First-principles data

HSE06 gives a H interstitial in hexagonal lanthanum oxide (charge 0, spin 1/2, about D3d symmetry, nucleus: La with 7 O at 2.37 to 2.74 Å and 1 H at 2.74 Å, 2.74 Å from the atom with the most spin, mean of 6 alike) (remark: this charge is never the stable one; the isotropic part lacks core polarization) an isotropic part of the ¹³⁹La hyperfine tensor of -19.1 MHz and a ¹³⁹La dipolar hyperfine term A_dip (A∥ = A_iso + 2A_dip) of 0.51 MHz.